Simulation summary

Calculations on trigonal FeSn$_{2}$(CN)$_{6}$ (P$\bar{3}$) with r2SCAN+rVV10 and r2SCAN yield a strongest infrared line wavenumber of 2090 1/cm, a highest infrared intensity among the vibrational modes of 6648 km/mol, a sum of infrared (IR) band intensities of 11713 km/mol and an ω$_{LO}$,max of 2136 1/cm.
With DFT (r2SCAN), we obtain for gamma-CaP$_{2}$O$_{6}$ a strongest infrared line wavenumber of 998 1/cm, a highest infrared intensity among the vibrational modes of 531 km/mol, a sum of infrared (IR) band intensities of 6152 km/mol and an ω$_{LO}$,max of 1330 1/cm.